{"formula": "Fe8WMo2Ti", "sg": "No. 156", "xc": "DFT (PBE)", "calculated band-gap energy [eV]": 0.00}
{"formula": "PtHfS2Te2", "sg": "No. 6", "case": "sheet, 1-layer", "xc": "PBE+D3(BJ)", "calculated band-gap energy [eV]": 0.00}